First-principles data

r²SCAN predicts that permanganate of potash (Pnma) (remark: has imaginary modes) has a most imaginary phonon frequency of -22 cm-1, a highest phonon frequency of 1033 cm-1 and a highest longitudinal phonon frequency at gamma of 1033 cm-1.
r²SCAN predicts that Ba2Ru3O9 (I23) (remark: has imaginary modes) has a most imaginary phonon frequency of -177 cm-1.
r²SCAN gives AlBiO6Sb (P-31c) (remark: has imaginary modes) a most imaginary phonon frequency of -356 cm-1.
r2SCAN+U predicts that Mn7O12Y (Im-3) (remark: has imaginary modes) has a most imaginary phonon frequency of -65 cm-1.